Relaxed structures from a DFT study of an O vacancy near the interface of orthorhombic HfO2(100) on amorphous SiO2

They can include metastable forms and reference structures, such as a clean host or a free molecule. Learned potentials proposed many of the starting structures, and made any amorphous part.

A periodic cell (Hf100O347Si74, charge -2), relaxed in HSE06:
521
Lattice="11.312 11.2991 0 -11.2096 11.2991 0 0 0 25.829" pbc="T T T"
O -0.098 10.221 0.03
O -1.556 19.273 0.02
O -0.032 21.511 0.046
O 6.771 12.365 0.114
O 2.938 17.312 0.148
O 2.871 6.005 0.157
O -6.315 7.643 0.231
O 4.935 7.638 0.221
O -4.495 12.379 0.156
O 0.34 6.764 0.312
O 7.238 8.843 0.256
O -4.016 8.856 0.274
O -1.933 13.209 0.284
O 9.329 13.187 0.26
O 0.407 18.072 0.323
O -8.804 10.924 0.397
O 2.443 10.918 0.378
O -6.336 15.449 0.411
O 4.942 15.462 0.398
Hf -2.189 4.108 0.942
Hf -8.811 13.137 0.949
Hf 1.089 4.959 0.964
Hf 2.444 13.134 0.952
Hf -2.13 15.421 0.953
Hf 1.155 16.268 0.973
Hf -7.708 9.303 1.114
Hf 3.545 9.298 1.094
Hf -0.012 8.571 1.184
Hf 0.044 19.87 1.21
Hf 4.619 5.869 1.291
Hf -4.454 10.691 1.277
Hf 6.808 10.687 1.252
Hf 5.932 14.092 1.329
Hf 4.671 17.169 1.302
Hf -3.066 7.38 1.402
Hf -0.79 11.911 1.435
Hf 10.471 11.906 1.433
Hf -5.332 14.097 1.355
Hf -3.016 18.681 1.405
O 8.756 10.706 1.74
O -0.401 3.692 1.837
O -2.504 10.717 1.751
O -6.988 12.908 1.787
O 4.273 12.915 1.775
O -0.341 15.006 1.843
O -4.707 6.201 1.877
O 1.849 8.428 1.886
O -4.653 17.488 1.869
O 1.909 19.732 1.899
O 2.007 3.393 2.416
O -5.95 10.054 2.411
O 5.311 10.056 2.389
O 0.99 12.392 2.443
O -3.54 14.625 2.413
O 7.708 14.625 2.397
O 2.059 14.69 2.427
O 0.94 1.093 2.45
O -1.377 7.905 2.546
O -2.411 5.59 2.565
O 3.196 5.565 2.642
O 4.144 7.88 2.641
O -2.354 16.895 2.571
O 3.228 16.867 2.64
O -1.33 19.208 2.563
O -7.111 7.875 2.656
O -0.27 10.191 2.666
O -4.752 12.318 2.723
O 6.511 12.318 2.694
O -0.221 21.494 2.676
O 0.711 6.117 2.93
O 0.761 17.432 2.942
O -3.783 8.647 2.983
O 7.475 8.643 2.978
O -8.245 10.682 3.025
O 3.015 10.687 3.005
O -5.921 15.315 3.012
O 5.328 15.328 2.997
O -1.503 1.624 3.096
O -1.444 12.929 3.103
Hf 0.255 2.839 3.608
Hf -4.234 5.103 3.639
Hf 2.41 7.295 3.61
Hf -6.618 11.813 3.612
Hf 4.646 11.817 3.596
Hf 0.305 14.141 3.612
Hf -4.175 16.4 3.642
Hf 2.463 18.603 3.626
Hf -2.022 9.658 3.717
Hf 9.236 9.662 3.72
Hf 3.417 4.06 4.005
Hf -1.003 6.275 4.013
Hf -5.626 8.561 3.978
Hf 5.631 8.559 3.96
Hf -10.004 10.84 3.989
Hf 1.261 10.832 3.975
Hf -3.29 13.108 4.022
Hf 7.963 13.109 4.008
Hf 3.463 15.364 4.009
Hf -0.949 17.586 4.027
O 3.531 13.273 4.443
O -0.973 4.221 4.502
O -5.459 6.504 4.478
O 5.802 6.502 4.464
O 1.251 8.753 4.494
O -3.187 11.06 4.529
O 8.053 11.061 4.509
O -7.726 13.27 4.451
O -0.909 15.528 4.514
O 1.295 20.056 4.503
O 0.505 1.292 5.021
O -1.735 8.072 5.04
O -6.218 10.324 5.023
O 5.039 10.317 5.001
O 0.556 12.583 5.007
O -3.936 14.86 5.042
O 7.311 14.857 5.03
O 2.741 5.803 5.091
O 2.784 17.109 5.108
O -1.682 19.384 5.055
O 1.662 3.542 5.175
O -2.83 5.805 5.195
O 3.925 8.047 5.235
O -0.584 10.335 5.247
O 1.715 14.843 5.205
O -2.775 17.112 5.198
O -0.538 21.644 5.248
O -7.333 8.058 5.253
O -5.047 12.595 5.298
O 6.187 12.599 5.271
O 0.175 6.515 5.701
O -4.336 8.797 5.677
O 6.917 8.795 5.669
O -8.813 11.05 5.718
O 2.457 11.05 5.698
O -2.078 13.325 5.745
O 9.164 13.32 5.736
O -6.554 15.549 5.699
O 4.697 15.56 5.701
O 0.219 17.821 5.724
Hf -2.201 4.068 6.282
Hf 4.551 6.319 6.265
Hf 0.067 8.591 6.262
Hf -4.445 10.855 6.283
Hf 6.81 10.858 6.263
Hf -8.922 13.108 6.269
Hf 2.327 13.095 6.26
Hf -2.146 15.378 6.286
Hf 4.594 17.63 6.281
Hf 0.119 19.916 6.276
Hf 1.355 5.109 6.637
Hf -3.182 7.394 6.597
Hf 3.618 9.631 6.603
Hf -7.639 9.652 6.63
Hf -0.899 11.924 6.608
Hf 10.364 11.936 6.619
Hf 5.865 14.171 6.638
Hf -3.128 18.713 6.599
Hf -5.381 14.168 6.655
Hf 1.398 16.424 6.66
O -0.371 3.962 7.133
O -4.878 6.215 7.107
O 1.901 8.516 7.125
O 8.633 10.778 7.139
O -4.811 17.514 7.094
O 1.959 19.81 7.123
O -2.625 10.782 7.167
O -7.092 13.021 7.152
O 4.142 13.042 7.16
O -0.319 15.264 7.16
O 0.828 1.15 7.599
O 3.134 5.647 7.646
O -1.4 7.917 7.625
O -5.873 10.2 7.641
O 5.375 10.196 7.618
O 0.872 12.433 7.575
O -1.346 19.246 7.638
O -3.596 14.726 7.69
O 7.634 14.727 7.682
O 3.183 16.949 7.682
O 2 3.377 7.836
O -2.535 5.663 7.813
O 4.248 7.935 7.836
O -0.27 10.168 7.802
O -2.461 16.976 7.818
O -0.206 21.496 7.813
O -7.012 7.951 7.856
O 6.515 12.446 7.886
O -4.718 12.456 7.94
O 2.019 14.685 7.906
O 0.761 6.218 8.326
O -3.77 8.525 8.324
O 7.496 8.527 8.325
O 3.045 10.779 8.34
O 0.809 17.552 8.34
O -1.546 1.714 8.388
O -8.209 10.775 8.382
O -1.472 13.046 8.4
O 5.267 15.242 8.399
O -5.96 15.253 8.387
Hf 0.202 2.866 8.919
Hf -4.349 5.196 8.908
Hf 2.498 7.36 8.876
Hf -2.069 9.67 8.866
Hf 9.197 9.732 8.877
Hf 4.751 11.939 8.914
Hf 0.227 14.172 8.929
Hf -4.29 16.498 8.887
Hf 2.531 18.726 8.882
Hf -6.511 11.955 8.952
Hf 1.214 10.758 9.147
Hf -1.086 6.336 9.192
Hf -10.059 10.845 9.214
Hf -1.044 17.727 9.186
Hf 3.41 3.996 9.33
Hf 5.672 8.647 9.268
Hf -5.592 8.675 9.294
Hf -3.311 13.209 9.328
Hf 7.917 13.208 9.289
Hf 3.452 15.338 9.334
O 1.216 8.708 9.65
O -5.595 6.58 9.685
O 5.676 6.567 9.664
O 1.247 20.056 9.652
O -1.062 4.278 9.754
O -0.911 15.656 9.816
O -2.996 11.209 9.937
O 8.12 11.178 9.89
O -7.69 13.279 9.919
O 3.533 13.255 9.94
O 0.611 1.276 10.147
O 0.654 12.503 10.087
O 2.762 5.788 10.216
O -1.704 8.09 10.209
O -6.112 10.444 10.236
O 5.086 10.411 10.193
O 2.755 17.134 10.242
O -1.66 19.47 10.228
O -0.593 10.294 10.338
O 1.562 3.56 10.439
O -2.889 5.916 10.39
O -3.91 15.005 10.365
O 7.266 15.002 10.37
O -2.823 17.268 10.378
O -0.567 21.691 10.357
O 3.855 8.143 10.521
O -7.395 8.196 10.536
O 6.134 12.75 10.531
O -5.029 12.746 10.584
O 1.634 14.833 10.597
O -4.277 8.906 10.946
O 0.018 6.458 11.01
O 6.903 8.886 10.953
O 9.013 13.452 11.039
O -6.55 15.568 11.035
O 4.646 15.605 11.033
O 0.061 17.891 11.008
O 2.277 10.825 11.088
O -2.082 13.501 11.112
O -9.074 10.831 11.15
Hf 4.432 6.349 11.425
Hf 0.109 8.559 11.409
Hf 4.473 17.717 11.439
Hf 0.178 20.009 11.433
Hf -2.24 4.193 11.489
Hf 2.207 12.849 11.476
Hf -2.196 15.57 11.465
Hf -4.545 10.916 11.642
Hf 6.623 10.917 11.585
Hf -1.253 11.695 11.634
Hf -9.097 12.964 11.615
Hf -3.065 7.494 11.825
Hf 9.82 11.72 11.759
Hf 1.257 16.569 11.829
Hf -3.008 18.861 11.834
Hf 1.205 5.073 11.929
Hf 5.928 14.358 12.047
O -4.914 6.321 12.146
Hf -5.275 14.339 12.089
O -4.843 17.614 12.14
O 1.78 8.248 12.314
Hf 3.328 9.439 12.277
O 1.857 19.585 12.321
O -0.437 3.803 12.376
Hf -7.964 9.583 12.351
O -0.399 15.281 12.496
O 8.304 10.885 12.568
O -2.811 11.047 12.554
O 0.337 12.781 12.588
O 2.964 5.884 12.784
O 3.017 17.124 12.802
O 2.28 3.353 12.898
O -1.401 8.143 12.865
O -0.303 10.281 12.895
O -7.72 12.172 12.935
O 3.487 12.346 12.945
O -1.336 19.52 12.865
O -2.488 5.75 12.966
O 5.12 10.373 13.03
O 6.098 12.57 13.043
O -2.424 17.113 12.954
O -0.264 21.674 12.962
Si -0.172 2.219 13.053
O 4.62 7.712 13.146
O -6.038 10.314 13.086
O -5.098 12.531 13.071
O -6.659 7.688 13.19
O 1.939 14.59 13.245
O -3.67 15.083 13.175
O 7.484 15.075 13.191
Si 0.335 14.168 13.389
Si 6.089 7.174 13.55
O -3.976 8.202 13.536
O 7.276 8.215 13.546
Si -5.177 7.175 13.568
O -6.467 14.717 13.63
O 4.588 14.743 13.552
Si 4.81 11.83 13.726
O 0.778 5.771 13.796
Si -6.38 11.784 13.761
O 0.827 17.148 13.756
Si -0.946 9.256 13.979
Si -0.91 20.612 14.014
Si -3.454 5.107 14.12
Si -3.374 16.438 14.105
Si 3.241 3.503 14.213
O 2.736 9.83 14.167
Si 2.262 6.081 14.296
O -8.539 9.859 14.253
Si 3.216 14.829 14.346
Si 2.301 17.436 14.298
O 0.144 2.556 14.632
O -4.786 5.955 14.605
O -4.72 17.257 14.593
O 0.314 8.716 14.817
O -0.213 13.975 14.848
O 0.344 20.046 14.845
O 2.963 4.852 15.073
Si 1.894 8.89 15.149
O -2.072 9.595 15.094
O 9.152 9.612 15.117
O 2.936 16.202 15.14
O 2.517 7.395 15.183
O 2.545 18.728 15.211
Si 1.912 20.225 15.226
O -8.289 13.641 15.319
O -6.381 11.984 15.386
O 4.815 11.991 15.356
O -2.578 4.955 15.47
O 2.928 13.684 15.461
O -2.493 16.276 15.45
Si -0.079 1.813 16.007
O -10.818 11.566 15.97
O 0.432 11.599 15.965
Si -0.188 13.064 16.176
Si 4.173 13.143 16.326
Si -7.102 13.161 16.28
O -1.668 1.754 16.378
O -1.775 7.339 16.415
O -1.735 18.655 16.425
O 5.152 14.437 16.521
O -6.168 14.485 16.506
Si -2.052 8.929 16.581
O -1.738 12.869 16.587
Si -2.054 20.24 16.598
Si -1.844 5.75 16.683
O 1.824 9.506 16.671
Si -1.822 17.072 16.698
O 1.803 20.797 16.766
O -0.426 5.037 16.991
Si 0.593 10.447 17.116
O -0.427 16.328 17.063
O 0.673 2.672 17.169
Si 0.568 21.773 17.161
O 0.594 13.931 17.293
O 7.585 14.319 17.319
O -3.74 14.403 17.291
O -3.472 9.146 17.385
O 7.719 9.126 17.385
O -0.817 9.654 17.366
O -0.843 20.971 17.402
Si 8.87 13.461 17.72
Si 6.135 14.838 17.736
Si -5.204 14.904 17.717
O -7.559 12.734 17.796
O 3.739 12.707 17.836
Si -2.558 13.48 17.831
Si -0.103 3.806 18.007
O -2.592 5.54 18.092
Si -0.166 15.106 18.104
O 6.187 16.41 18.144
O -5.149 16.474 18.142
O -2.617 16.879 18.076
O 0.939 11.266 18.475
O -10.515 11.359 18.508
O 8.383 12.151 18.522
O -1.434 3.073 18.608
O -3.202 12.269 18.669
O -1.519 14.398 18.68
Si -4.16 8.894 18.851
Si 7.019 8.909 18.853
Si -3.887 5.784 18.982
O 5.647 14.004 19.032
O -5.679 14.06 19.01
Si -3.901 17.122 18.983
O -5.77 9.042 19.149
O 5.402 9.01 19.142
O -3.927 7.36 19.243
O 0.754 4.319 19.257
O 7.297 7.392 19.29
Si 4.314 13.139 19.304
Si -6.997 13.167 19.269
O 0.719 15.585 19.341
O 1.257 6.892 19.657
O 1.35 18.148 19.658
O -3.435 9.92 19.871
O 7.682 9.993 19.85
Si 0.347 10.935 19.937
Si -2.774 11.386 19.944
Si 8.506 11.374 19.922
O -1.193 11.297 20.003
O 0.7 20.634 19.971
Si 0.361 22.192 19.987
O 0.515 9.355 20.081
O -6.562 11.847 20.072
O 4.727 11.81 20.096
Si 1.186 5.417 20.322
O 10.018 11.05 20.282
O -7.939 13.978 20.334
O -3.766 5.078 20.426
O -8.132 8.65 20.391
O 3.048 8.707 20.405
O 3.381 13.965 20.359
O -3.756 16.376 20.402
Si 1.216 16.699 20.363
Si 1.638 19.485 20.525
Si 1.515 8.213 20.555
Si -6.534 8.775 20.573
Si 4.655 8.756 20.578
O 2.66 5.12 20.885
O 2.68 16.372 20.922
O -10.202 11.723 21.13
O 1.063 11.757 21.112
O 7.982 12.328 21.096
O -6.123 15.62 21.207
O 5.143 15.691 21.183
O -6.003 7.449 21.334
O 5.165 7.413 21.327
O -3.215 12.167 21.261
Si 3.562 3.901 21.392
Si 3.644 15.199 21.41
O 0.207 5.474 21.621
O -6.181 9.937 21.648
O 5.049 9.892 21.668
Si -6.536 11.499 21.655
Si 4.735 11.461 21.678
Si -4.625 15.915 21.676
Si 6.641 15.944 21.688
O 0.238 16.81 21.652
O 1.11 19.233 22.041
O 1.037 7.905 22.072
O -3.947 14.568 22.231
O 7.251 14.585 22.281
O -7.941 11.74 22.353
O 3.324 11.736 22.355
Si -3.969 12.974 22.397
Si 7.288 12.987 22.362
Si 1.754 11.969 22.54
O 5.813 12.346 22.487
O -5.476 12.408 22.465
Si -9.513 11.949 22.553
O -4.751 5.785 22.837
Si 0.447 6.573 22.798
O -4.72 17.065 22.815
Si 0.51 17.924 22.804
Si -5.777 7.039 22.884
Si 5.45 7.011 22.872
O 3.336 3.662 22.983
O 3.454 14.952 23.006
O 1.378 2.12 23.145
O 1.46 13.446 23.132
O -0.913 6.714 23.649
O 4.078 6.676 23.635
O 1.236 10.893 23.644
O 4.146 18.014 23.621
O -5.082 8.24 23.741
O 6.156 8.212 23.722
O -10.006 10.867 23.663
O 8.143 12.689 23.714
O -0.842 18.067 23.667
O 1.613 6.198 23.832
O -3.149 12.699 23.767
O 1.682 17.54 23.826
Si 2.499 2.845 24.111
Si 2.579 14.149 24.118
Si 2.814 6.945 24.645
Si 2.888 18.268 24.646
O -7.898 13.043 24.943
O 3.369 13.035 24.951
O 2.65 8.47 25.141
Si -1.116 6.419 25.248
Si -5.392 8.685 25.245
Si 5.861 8.671 25.226
Si -10.103 11.056 25.247
Si 1.143 11.067 25.232
Si 7.965 13.204 25.216
O 2.721 19.788 25.156
Si -3.307 13.222 25.26
Si -1.05 17.733 25.258
O 1.865 3.571 25.472
O -0.626 4.779 25.508
O 1.936 14.876 25.477
O -0.561 16.092 25.513
O -6.061 10.105 25.635
O 5.192 10.094 25.611
O -3.792 14.721 25.612
O 7.478 14.702 25.582
O 0.59 1.222 25.756
O -2.662 5.881 25.801
O -1.616 7.966 25.826
O 0.634 12.531 25.75
O -2.599 17.188 25.799
